{"formula": "amorphous Al2O3 with 7.2 OH/nm²", "case": "WF6 adsorbed on a full inhibitor layer of aniline (bound by aniline + OH* → C6H6N* + H2O; 4.5 per nm²), 1.11 nm² cell", "xc": "r2SCAN+rVV10", "remark": "not checked against measurements; one patch of a glass that a learned potential made; the slab has a lower form", "non-dissociative adsorption energy (negative if bound) [eV]": -0.31}
{"formula": "porous organosilicate glass (SiCOH) with two methyl groups to three Si (modelled as Si27C18O45H54)", "case": "one Xe atom, at one cell's bottleneck, centred 2.98 Å from the nearest atom of the undisturbed glass, closest contact Xe to H 3.35 Å", "xc": "r2SCAN on r2SCAN+rVV10 geometries", "remark": "not checked against measurements; the glass is a bond-switching model", "activation energy of permeability (peak of the lowest-barrier path across the glass, gas-phase reference) [eV]": -0.02, "Ea for diffusion (highest transition state on the easiest route through the glass vs. the most stable site) [eV]": 0.05}
{"formula": "XeF2 adsorbed on the clean NiSi(010) surface, indexed in the Pnma setting with b shortest", "case": "coverage 0.89 per nm², reacted: split into Xe (on Ni) and 2 × F (on Si), 2 Xe-F bonds opened", "xc": "vdW-DF2", "remark": "the thin slab distorts; the surface is metastable, as it has a lower form", "shortest F_ads–Si_surf bond distance [Å]": 1.64}
{"formula": "zincite (ZnO)", "case": "Co-for-Zn substitution, charge +1, spin 2, about Cs symmetry, nucleus: O with 1 Co at 1.86 Å and 3 Zn at 2.02 to 2.06 Å, 1.86 Å from the atom with the most spin", "xc": "r2SCAN on HSE06 geometries", "nuclear quadrupole coupling constant of ¹⁷O [MHz]": -0.88, "spin density integrated over the atom's Voronoi cell [electrons]": 0.218}
{"formula": "conversion of H2O2 and SiH2(GeH3)2 to H2O and SiH2(GeH3)(OGeH3) in an aqueous medium", "case": "undissociated molecules at 1 mol/L in pure water, no explicit solvent", "xc": "ωB97M-V/SMD//B3LYP-D4", "remark": "checked against only a few measurements", "Gibbs free energy of reaction at 25 °C [kJ/mol]": -418.2, "reaction energy (electronic, no ZPE or thermal corrections) [kJ/mol]": -431.8}
{"formula": "4H-SiC", "sg": "P6_3mc, #186", "case": "pair made of an O-for-C substitution and a Ge-for-Si substitution, 4H polytype, charge 0, C1 symmetry, atom: the defect's O, with 2 Si as neighbours", "xc": "HSE06 at r2SCAN's lattice", "largest wavenumber from the one-atom partial Hessian (rest of the lattice frozen) [1/cm]": 807}
{"formula": "gaseous AlClF2", "case": "10 Pa in 100 Pa of N2", "xc": "unimolecular rate theory on ωB97M-V//PBE0-D3(BJ)", "remark": "this method missed its lab check on main-group rates", "log10 of an upper bound on the total one-step unimolecular decomposition rate in s⁻¹ at 100 °C": -54.4, "log10 of an upper bound on the total one-step unimolecular decomposition rate in s⁻¹ at 200 °C": -40.2, "log10 of an upper bound on the total one-step unimolecular decomposition rate in s⁻¹ at 300 °C": -31.0, "log10 of an upper bound on the total one-step unimolecular decomposition rate in s⁻¹ at 400 °C": -24.6}
{"formula": "O2 on Al-terminated γ-TiAl(110)", "xc": "rev-vdW-DF2", "remark": "this method missed its lab check on binding energies; a stray imaginary mode, so a lower structure may lie near; some starts fell apart, so it may be short-lived", "harmonic Gibbs free energy of adsorption at 10 Pa and 200 °C [eV]": -0.88, "harmonic Gibbs free energy of adsorption at 10 Pa and 300 °C [eV]": -0.65, "harmonic Gibbs free energy of adsorption at 10 Pa and 400 °C [eV]": -0.43}
{"formula": "I⁻ + Mo channel in DEA to gaseous MoI", "xc": "r2SCAN-D4//ωB97X-D3(BJ)", "remark": "not checked against measurements", "thermochemical threshold Eth(0 K) [eV]": -0.46}
{"formula": "InGaZnO4 (amorphous, low density, 5.24 g/cm³)", "case": "O atom (bonded to 1 In and 2 Ga; 2.84 Å from the defect) at interstitial H (charge -1; as H on metal; nearest metals Ga at 1.6 Å, Ga at 2.5 Å, In at 2.7 Å, Ga at 3.2 Å and Ga at 3.8 Å)", "xc": "r2SCAN", "remark": "such values missed their lab check; a learned potential made the glass; usually not the lowest form at this charge", "¹⁷O QCC (C_Q) [MHz]": 5.23, "quadrupole asymmetry parameter η": 0.61}
{"formula": "the reaction Al(N(CH3)2)2(iPr-amd)* → Al(N(CH3)2)(iPr-amd)* + N(CH3)2* on Al/Ni-terminated NiAl(110)", "case": "iPr-amd: N,N'-diisopropylacetamidinate", "xc": "RPBE//rev-vdW-DF2", "remark": "this method puts whole depositions too far uphill", "reaction energy for separately adsorbed reactants and products [eV]": -0.41}
{"formula": "W", "sg": "Im-3m, #229", "case": "Fe_W at the unstable stacking fault along the 1/2[11-1] slip path on (112)", "xc": "PBEsol on r2SCAN geometries", "remark": "not checked against measurements", "ΔE_seg (site adjacent to the fault plane, nearest position, negative = segregation favored) [eV]": -0.660}